## Mo substituting for Rh at the Σ5 (310)[001] symmetric tilt grain boundary in RhAl with the CsCl structure, segregation site: most compressed Rh, boundary area per solute atom = 0.84 nm²
DFT-r2SCAN results
remark: not checked against measurements
segregation energy from a substitutional site in bulk RhAl (negative if bound): 0.35 eV